DFT results

At the r2SCAN level, MoBa<sub>3</sub>N<sub>4</sub> [Pbca] shows a nearest neighbours (Mo–N) of 1.85 Å and a nearest neighbours (Ba–N) of 2.68 Å.